Simulation summary

* TiMnRhSn in #216: HISS+SOC atomic volume 15 Å³/atom